Calculated properties

## KNaCuAsS4 (I-4)
r²SCAN+rVV10 results
crystallographic density Dx: 3.03 g/cm3
formation energy with respect to competing phases: 12 meV atom⁻¹
cohesive energy: 3.45 eV per atom

## Gd3Y13O24 (P1)
r²SCAN results
remark: the magnetic order is undecided
magnetic moment per atom: 0.17 μB per atom

## Mo5Ge3 (I4/mcm, #140)
r²SCAN results
bulk modulus K: 231 GPa

## SbNOF8 (P1, #1)
r²SCAN results
shear elastic modulus: 7 GPa
Young's modulus (Y): 17 GPa

## CuZnVO4 (R-3, #148)
r²SCAN+U results
crystallographic density Dx: 4.32 g/cm3
formation energy with respect to competing phases: 19 meV atom⁻¹

## PbBi4Mg2Ti3O15 (P1, #1)
HSE results
calculated smallest direct gap: 3.94 eV
calculated Eg^SOC: 3.14 eV
crystallographic density Dx: 7.14 g/cm3
formation energy with respect to competing phases: 18 meV atom⁻¹

## monoclinic V6C5 (C2/m)
r²SCAN results
bulk modulus K: 248 GPa

## La3GaN4 (Pmc2_1, #26)
r²SCAN results
E_form: -1.25 eV per atom